Ni2AlSi (P4/mmm) by r2SCAN → density 6.35 g cm⁻³, energy relative to competing phases 49 meV/atom, cohesive energy E_c 4.93 eV atom⁻¹, DOS at E_F 0.23 per eV per atom
rhombohedral Ag3AsI6 (R3) by r²SCAN+rVV10 → density 5.35 g cm⁻³, energy relative to competing phases 40 meV/atom, cohesive energy E_c 2.33 eV atom⁻¹
rhombohedral KNaSn2Br6 (R3) by r2SCAN → density 3.63 g cm⁻³, energy relative to competing phases 33 meV/atom, cohesive energy E_c 2.88 eV atom⁻¹
tetragonal LiCoAl5 (P4/mmm) by r2SCAN → density 3.14 g cm⁻³, energy relative to competing phases 24 meV/atom, cohesive energy E_c 3.72 eV atom⁻¹, DOS at E_F 0.26 per eV per atom
Cu5Al (Pmmn) by r2SCAN → density 8.05 g cm⁻³, energy relative to competing phases 1 meV/atom, cohesive energy E_c 3.98 eV atom⁻¹, DOS at E_F 0.28 per eV per atom
(H3O)PbI3 (R-3) by r2SCAN → density 4.35 g cm⁻³, energy relative to competing phases 13 meV/atom, cohesive energy E_c 2.76 eV atom⁻¹
orthorhombic trisodium orthoborate (Cmc21) by r2SCAN → density 2.56 g cm⁻³, cohesive energy E_c 4.70 eV atom⁻¹
triclinic Sn2SiSF6 (P1) by r²SCAN+rVV10 → density 4.16 g cm⁻³, cohesive energy E_c 4.49 eV atom⁻¹
rhombohedral CdGaSbS (R3m) by r²SCAN+rVV10 → density 5.21 g cm⁻³, energy relative to competing phases 13 meV/atom, cohesive energy E_c 3.04 eV atom⁻¹
BiAl2Se4 (P4/nnc) by r²SCAN+rVV10 → density 5.09 g cm⁻³, energy relative to competing phases -38 meV/atom, cohesive energy E_c 3.83 eV atom⁻¹
CsNa2AsS4 (I-42m) by r²SCAN+rVV10 → density 2.86 g cm⁻³, energy relative to competing phases 20 meV/atom, cohesive energy E_c 3.27 eV atom⁻¹
Y2MgH2 (I4/mmm) by r2SCAN → density 3.73 g cm⁻³, energy relative to competing phases 4 meV/atom, cohesive energy E_c 3.45 eV atom⁻¹, DOS at E_F 0.37 per eV per atom
hexagonal Li2PdPt (P-6m2) by r2SCAN → density 9.60 g cm⁻³, energy relative to competing phases 2 meV/atom, cohesive energy E_c 3.76 eV atom⁻¹, DOS at E_F 0.29 per eV per atom
defect stannite zinc indium selenide (I-42m) by r²SCAN+rVV10 → density 5.38 g cm⁻³, energy relative to competing phases -18 meV/atom, cohesive energy E_c 3.28 eV atom⁻¹; vs measured: ZnIn2Se4 (defect chalcopyrite, I-4): density = 5.44 g/cm³
tetragonal cadmium germanium nitride (I-42d) by r2SCAN → density 6.74 g cm⁻³
Cl2OF4 (C2) by vdW-DF3-opt2 → density 2.63 g cm⁻³